DFT results

DFT-PBEsol run on Hf2Zr2C2SeS in P-6m2, no. 187, P-6m2 order with 37% unlike pairs finished: calculated energy gap = 0.0 eV
hybrid DFT (HSE06) run on PtPd15 in P-6m2, no. 187 finished: calculated energy gap = 0.0 eV
DFT (LDA) run on Mn2Ge in P63/mmc, spins alternating (11-20) planes finished: calculated energy gap = 0.0 eV
hybrid DFT (HSE06) run on InGaZnO4 in R3m, +1.5% biaxial strain in the (11-20) plane finished: calculated energy gap = 2.8 eV; vs experiment: unstrained InGaZnO4 (phase not stated): band gap 3.4 eV
r2SCAN-L run on Ni2AgCu2In in P-6m2 finished: calculated energy gap = 0.0 eV
hybrid DFT (HSE06) run on SbAs3S4Te2 in Cm, no. 8, on the lattice of SbGa3S4Te2 finished: calculated energy gap = 1.0 eV
TASK run on rock salt zinc oxide in Fm-3m, no. 225 finished: calculated energy gap = 2.4 eV; vs experiment: ZnO (wurtzite, P63mc): band gap 3.37 eV
DFT (r2SCAN) run on CdHgZn2Te4 in Pm, no. 6, +1.2% biaxial strain in the (001) plane finished: calculated energy gap = 0.7 eV
PBEsol+DMFT run on CrSi (chromium monosilicide) in P212121, no. 19 finished: calculated energy gap = 0.0 eV; vs experiment: CrSi (P213): band gap 0 eV (metallic, no gap)
PBEsol+DMFT run on CsCrO2 in Fd-3m, no. 227 finished: calculated energy gap = 0.0 eV
DD-PBE0 run on C10H6I6N2O2 in P-1, no. 2 finished: calculated energy gap = 2.9 eV
sX-LDA run on In3Ga2As3Sb2 in I-4m2, no. 119, -1.6% uniaxial strain along [100] finished: calculated energy gap = 0.0 eV
HSE06+D3 run on HfSn3S6Se2 in P3m1, no. 156, +3% biaxial strain in the (10-10) plane finished: calculated energy gap = 1.1 eV
PBEsol+D3(BJ) run on BaBiSbO6 in P312, no. 149 finished: calculated energy gap = 1.5 eV
HSE06+D3(BJ) run on Sb2PTe3 in Cm, no. 8, on the lattice of As2PTe3 finished: calculated energy gap = 0.0 eV
GLLB-SC run on CdBH5 in C2/c, no. 15, on the lattice of ZnBH5 finished: calculated energy gap = 4.1 eV
rev-vdW-DF2 run on CuCN (copper(I) cyanide) in P6mm, no. 183 finished: calculated energy gap = 1.2 eV
DFT-PBEsol run on Ba3CaTe2Se2 in Cmmm finished: calculated energy gap = 1.5 eV
TM run on MgFe2B2 in I4/mmm, no. 139 (remark: not the ground state) finished: calculated energy gap = 0.0 eV
DFT (LDA) run on antiperovskite Cu4N in Pm-3m finished: calculated energy gap = 0.0 eV
DFT-PBEsol run on Hf3B2N in P-3m1, no. 164, on the lattice of Hf3C2N finished: calculated energy gap = 0.0 eV
DFT (r2SCAN) run on In3AlSb2As2 in P3m1 finished: calculated energy gap = 0.0 eV
DFT-PBEsol run on MgY2Ni9 in R3m, no. 160, +0.75% biaxial strain in the (10-10) plane finished: calculated energy gap = 0.0 eV
hybrid DFT (HSE06) run on MgCd2SSe2 in Imm2 finished: calculated energy gap = 2.2 eV